First-principles data

With DFT-r2SCAN, we obtain for a neutral vacancy on the Ga sublattice in MgScGa (space group P63/mmc) (36-atom cell, from the pure elements) a defect formation energy of 2.47 eV.
Calculations on LiO3(010) (space group Imm2) (5.0 Å film) with HISS yield a work function of 7.07 eV.
Calculations on a neutral vacancy on the Al sublattice (14-fold site) in Pd2CuAl3 (space group P-3m1) (36-atom cell) with DFT-PBEsol yield a density of states within about 0.4 eV of the Fermi level of 0.254 states/eV per atom.
With DFT-r2SCAN, we obtain for a Sn dopant on an In site in ordered In0.2Al0.8P0.6Sb0.4 (space group R3m) (1 in 4) a lattice constant a of 4.136 Å, a lattice constant c of 50.64 Å, a mean distance from the doped site to its 4 nearest neighbours of 2.651 Å and a change in volume per atom of 0.271 %.